Simulation summary

GGA-PBEsol run on Q³ α-cristobalite SiO2(101) surface (4.9 SiOH nm⁻²), band of the Hf-O stretch of OH bonded to Hf (mixed with the bend of OH bonded to Hf; the lower in wavenumber of 2 such; one mode per cell) at the reacting site before the step Hf-O-H* + SiMe3(NMe2) → Hf-O-SiMe3* + HNMe2 (earlier: HfCl4 binds at O-H and loses Cl as HCl, then H2O replaces the grafted group's Cl with OH, releasing HCl (three times)), supercell cross-section 1.6 nm² (remark: such values missed their lab check in r2SCAN+rVV10; less sure, as it couples to atoms that were held) finished: harmonic wavenumber = 618 cm-1